We ran HSE06 on the (101̄0) face of Sn₈Co (#189) (20.8 Å slab) and found that its workfunction is 4.3 eV.
We ran r2SCAN on the (110) face of vanadium(II) sulfide (#62) (8.3 Å slab) and found that its workfunction is 4.4 eV.
We ran r2SCAN on a (100) film of Ga₂La₂Mg (around 8 Å in thickness, indices relative to the ordered structure's axes, outermost Ga exchanged for Al) and found that its workfunction is 2.8 eV.
We ran PBEsol on a (001) film of Sn₇Au₂Ni₄ (around 8 Å in thickness, indices relative to the ordered structure's axes, outermost Sn exchanged for Si) and found that its workfunction is 4.8 eV.
When the (110) surface of InNiBi (F-43m) (11.2 Å film) is calculated with r2SCAN, the workfunction is 4.3 eV.
When the (001) surface of Co2Ge (P4/nmm) (17.5 Å film) is calculated with PBEsol, the workfunction is 4.6 eV.
When a (100) film of TaGeSb (about 7 Å thick (on the ordered crystal's own axes)) is calculated with r2SCAN, the workfunction is 4.4 eV.
When the (001) face of TaSc₈ (#139) (6.7 Å slab) is calculated with PBEsol, the workfunction is 3.3 eV.